The etch step (*Ge)2SiF2 → the surface without it + SiF2(g) (SiF2 leaving; once the site has reacted with 1 F2; Ge in place of two of the site's Si neighbours) on (2×1)-reconstructed Si(100) carrying one F on every dimer atom (surface area of 1.18 nm² per cell) was studied in r²SCAN+rVV10 (remark: the saddle covers only part of the step), where its zero-point correction to the activation barrier equals -0.08 eV.

Within RPBE, an O vacancy near the interface of nitrided SiO2 on Si(001) (1.1 Å into the Si from interface 1, total charge 0, reaction: Si-Si + H2 → Si-H + H-Si) (remark: one path at one site in one model; not checked against measurements) is found to have a forward barrier of 1.80 eV, a reverse barrier of 1.44 eV and a reaction energy (final less initial state) of 0.36 eV.

Within transition-state theory on optB88-vdW//r²SCAN+rVV10, SiH4 adsorbed on amorphous Si3N4 with 4.3 NH2 and 4.3 NH per nm² (1.16 nm² cell) (remark: not checked against measurements; one patch of a glass that a learned potential made; the slab has a lower form) is found to have a Arrhenius activation energy of molecular desorption (250 °C) of 0.32 eV, a log10 of the rate constant of molecular desorption in s⁻¹ (150 °C) of 10.8, a log10 of the rate constant of molecular desorption in s⁻¹ (250 °C) of 11.6, a log10 of the rate constant of molecular desorption in s⁻¹ (350 °C) of 12.1 and a log10 of the rate constant of molecular desorption in s⁻¹ (450 °C) of 12.4.

Within transition-state theory on r²SCAN+rVV10, GaCl3 adsorbed on a full inhibitor layer of (dimethylamino)trimethylsilane (bound by SiMe3(NMe2) + H* → SiC3H9* + C2H7N; 2.7 per nm²) on amorphous Al₂O₃ with 7.2×10¹⁴ OH/cm² (A = 1.11 nm² per cell) (remark: not checked against measurements; one patch of a glass that a learned potential made; the slab has a lower form; with estimated vibrations) is found to have a Arrhenius activation energy of molecular desorption (250 °C) of 1.36 eV, a log10 of the prefactor of molecular desorption in s⁻¹ (250 °C) of 18.1, a log10 of the rate constant of molecular desorption in s⁻¹ (150 °C) of 1.9, a log10 of the rate constant of molecular desorption in s⁻¹ (250 °C) of 5.0 and a log10 of the rate constant of molecular desorption in s⁻¹ (350 °C) of 7.1.

Ta on Ru's site at the prismatic ⟨a⟩ edge dislocation in Ru (space group P63/mmc) (Burgers vector 1/3⟨11-20⟩, line along [0001], glide plane (1-100), one defect per 8.5 Å of line) was studied in PBEsol (remark: the same calculation in r2SCAN missed its lab check in other metals), where its binding energy to the dislocation (positive if they attract) equals 1.17 eV.

solid Rh(C11H18P)(CO) (C11H18P has SMILES CCP(CC)CCc1cc[cH-]c1) (molecular crystal, space group Pna21, 4 formula units per primitive cell) was studied in r²SCAN-D4//rev-vdW-DF2 (remark: the same calculation in rev-vdW-DF2 missed its lab check on differences between like compounds), where its static sublimation energy (no vibrations) equals 108.7 kJ/mol, its sublimation enthalpy at 298 K (estimated as the static energy minus 2RT) equals 103.7 kJ/mol and its D4 dispersion part of the static sublimation energy equals 64.1 kJ/mol.

A Zn atom (with a share of the trapped electrons; neighbours O at 1.98, 2.01 and 2.08 Å; nearest metal In at 2.71 Å; 1.56 Å from the defect) at an O vacancy (charge 0; the missing O was bonded to 3 In and 1 Zn; nearest metals Zn at 1.6 Å, In at 2.0 Å, In at 2.3 Å, In at 2.5 Å and Zn at 3.0 Å) in a-InGaZnO₄ was studied in HSE06 on r²SCAN geometries (remark: such values missed their lab check; a learned potential made the glass), where its quadrupole coupling C_Q of ⁶⁷Zn equals -14.4 MHz and its field-gradient asymmetry η equals 0.63.

Within r²SCAN+rVV10, the ligand transfer O* + PCl3 → O-PCl2* + Cl*, which hands Cl to a top Hf atom (originally bonded to 5 O) on a-HfO₂ surface, no adsorbates (surface area of 1.19 nm² per cell) (remark: not checked against measurements; a lower path may exist; no saddle was found; one patch of a glass that a learned potential made) is found to have an activation barrier (from the start of the path) of 0.00 eV.

K_{Sn} in tetragonal rutile O₂Sn was studied in HSE06, where its zero phonon line (hole capture at charge -2) equals 1.47 eV, its relaxation energy (hole capture at charge -2) equals 0.90 eV, its mean phonon energy (hole capture at charge -2) equals 33 meV, its lower bound on the Huang Rhys factor (hole capture at charge -2) equals 27.3, its classical barrier to nonradiative capture (hole capture at charge -2) equals 0.09 eV and its emission peak if radiative (hole capture at charge -2) equals 0.57 eV.

the gas-phase reaction Hf(OiPr)4 + NH3 → Hf(NH2)(OiPr)3 + iPrOH was studied in ωB97M(2)//PBE0-D3(BJ) (remark: not checked against measurements), where its reaction enthalpy at 298 K equals 76.6 kJ/mol.

Within CCSD(T)//ωB97X-D3(BJ), bond scission in a free SiOF(OH) molecule to form SiOF and OH (remark: not checked against measurements) is found to have a bond dissociation energy at 0 K of 5.37 eV.

Within ωB97M-V//ωB97X-D3(BJ), the gas-phase dissociative electron attachment e⁻ + Ir(MeCp)(C2H4) → Ir(C2H4)⁻ + MeCp (remark: not checked against measurements; a ground state's spin is unsure; spin-contaminated) is found to have a thermochemical threshold energy at 0 K of 3.41 eV.

Within PBEsol, a rutile cell of 16 TiO₂ formula units in which 1 Be and 2 Ta occupy Ti sites (lowest-energy ordering found, stress-free Cm structure, ideal rutile setting with a ≤ b, clamped single-domain response at 0 K) (remark: the same calculation in r2SCAN+rVV10 missed its lab check; the rutile cell is partly reconstructed; the rutile cell can't hold a distortion that may lower it; the cell is polar, so this may be a frozen ferroelectric's response; undoped rutile TiO2 comes out much too soft) is found to have a lowest principal static permittivity of 106, a middle principal static permittivity of 141 and a highest principal static permittivity of 288.

Within r2SCAN, Agᵢ in alpha-quartz O₂Si (net charge +1 e) is found to have a Bader charge of O (mean over 2 atoms 2.2 Å from the defect's centre) of -1.58 e, a Bader charge of O (one atom 2.5 Å from the defect's centre) of -1.61 e, a Bader charge of O (mean over 3 atoms 2.6 Å from the defect's centre) of -1.61 e, a Bader charge of Si (mean over 4 atoms 2.9 Å from the defect's centre) of 3.23 e, a Bader charge of O (one atom 3.2 Å from the defect's centre) of -1.61 e and a Bader charge of Si (mean over 2 atoms 3.3 Å from the defect's centre) of 3.23 e.

The reaction Ti-O + H2O → Ti-OH + H-O of one molecule with one Ti-O bond in amorphous SrTiO3 (at one 1.83 Å bond picked as typical, with the attacked Ti bonded to 5 O, and the leaving O to 2 Ti and 2 Sr at angles of 90°, 94° and 129° to the bond) was studied in PBE0-D3(BJ) on r²SCAN+rVV10 geometries (remark: barely checked against measurements; a learned potential made the glass; other bonds change too; probably about 0.2 eV too low, to judge by coupled cluster on molecules; the search is unsure in glasses with a metal; the attacked bond doesn't fully break), where its transition-state energy (relative to the free gas and the empty glass) equals 0.84 eV.

Within ωB97M-V/SMD//B3LYP-D4 with no outer waters, aqueous [Sn(SO4)(H2O)3] (distorted seesaw, singlet, ligand bound by 1 sulfuryl O; ligand, in any protonation state: sulfate) is found to have a HOMO energy of -10.157 eV, a LUMO energy (may be a diffuse state) of 0.493 eV, a continuum solvation energy of -224.9 kJ/mol and a dipole moment of 19.37 D.

Within B2GP-PLYP-D3(BJ)//ωB97X-D3(BJ), gaseous TiBr4 (name: titanium tetrabromide) (remark: not checked against measurements) is found to have an adiabatic ionization energy of 10.27 eV, a vertical electron affinity of 2.13 eV, an adiabatic electron affinity of 2.61 eV and an anion vertical detachment energy of 2.87 eV.

Within ωB97M-V without VV10//ωB97X-D3(BJ), gaseous RhCl(OH) (name: chloro(hydroxo)rhodium) (remark: not checked against measurements) is found to have a mean static electronic polarizability of 8.26 Å³.

the 180° DW on (101̄0) in wurtzite-type MgSe (zigzag IDB*, -3% biaxial strain in the c-plane) was studied in HSE06 on r²SCAN+rVV10 geometries (remark: not checked against measurements), where its wall energy equals 88 mJ/m² and its barrier for the whole wall to move one step equals 233.5 mJ/m².

Within PBE0-D3(BJ)/SMD//B3LYP-D4, the aqueous reaction H2O + GeH2F(SiH3) → H2 + GeHF(OH)(SiH3) (undissociated molecules at 1 mol/L in pure water, no explicit solvent) (remark: checked against only a few measurements) is found to have a Gibbs energy of reaction at 25 °C of -14.7 kJ/mol.

Within r²SCAN+rVV10, a free-standing (001) nanosheet of β-Ga₂O₃ (C2/m) containing 3 layers of cations (12.2 x 3.0 x 5.8 Å reference cell for hkl, uncovered surfaces) (remark: not checked against measurements; it may have no barrier to the lower form; only metastable) is found to have a spacing between cation layers 1 and 2 (counted from the face with the higher vacuum level) of 2.966 Å and a spacing between cation layers 2 and 3 (counted from the face with the higher vacuum level) of 2.692 Å.

water attack facilitated by H₃PO₄(aq) on the SiN_x model cluster Si(NHSiH₃)₂(OH)-NHSiH₃ with rupture of the Si–N bond (plus 3 explicit H2O, etchant conc. 1 M, proceeding associatively) was studied in ωB97M-V/SMD//B3LYP-D4 (remark: this method missed its lab check), where its Gibbs energy of the reactant complex relative to the separated reactants (25 °C) equals 34.7 kJ/mol, its Gibbs energy of the first transition state relative to the separated reactants (Si-O forms, 25 °C) equals 45.4 kJ/mol, its Gibbs energy of the first intermediate relative to the separated reactants (adduct, 25 °C) equals 21.4 kJ/mol, its Gibbs energy of the second transition state relative to the separated reactants (H transfer, 25 °C) equals 30.6 kJ/mol, its Gibbs energy of the second intermediate relative to the separated reactants (adduct, 25 °C) equals 11.4 kJ/mol and its Gibbs energy of the third transition state relative to the separated reactants (Si-O forms, 25 °C) equals 54.1 kJ/mol.

A Ga atom (bonded to 4 O at 1.82 to 1.86 Å) in In-Ga-Zn oxide (amorphous, 1:1:2 metal atomic ratio) (sample 1, generated by quenching, no defect introduced) was studied in r²SCAN with semicore states (remark: such values missed their lab check; a learned potential made the glass), where its quadrupole coupling C_Q of ⁷¹Ga equals 12.4 MHz.

Within ωB97M-V//ωB97X-D3(BJ), H atom loss from gas-phase HfH₂Cl⁻ to give HfHCl⁻ (remark: not checked against measurements; spin-contaminated) is found to have a dissociation energy at 0 K of 2.94 eV.